DFT results

crystal, space group, system, functional, remark, energy cost of forming a single kink [meV], "mean thermal kink spacing x0 (independent-kink estimate, 25 °C) [nm]", "mean thermal kink spacing x0 (independent-kink estimate, 200 °C) [nm]", "mean thermal kink spacing x0 (independent-kink estimate, 400 °C) [nm]"
Rh, Fm-3m, "kink in the A step (close-packed, with a square microfacet) on the (111) surface, unreconstructed, from the vicinal (15 13 23) surface with kinks 12.0 Å apart and terraces 8.7 Å wide", DFT (PBEsol), the same calculation in r2SCAN+rVV10 missed its lab check; not converged with the slab's thickness or the k-mesh, 236, 1300, 43, 8.0